Simulation summary

Compound  Symmetry  Case  Theory  Minimum C–Te interatomic distance in charge state +3 [Å]  Minimum C–Mg interatomic distance in charge state +1 [Å]  Minimum C–Te interatomic distance in charge state 0 [Å]  Minimum C–Mg interatomic distance in charge state -1 [Å]  Minimum C–Mg interatomic distance in charge state -2 [Å]
Mg3CdTe4  P-43m  interstitial C, an ordered alloy  DD-RSH-CAM  2.10  2.05  2.03  2.14  2.10